Q: What does r²SCAN give for MnPbSr2Te4 (space group P2/m)?
A: The E_form is -1.21 eV/atom.

Q: What does TM give for C2Sn2Ta3Ti (space group P3m1)?
A: The E_form is -0.60 eV/atom.